Computed values

C6H8O2N3Cl [P21/c] by r²SCAN+D4 → formation energy from the elements -0.33 eV/atom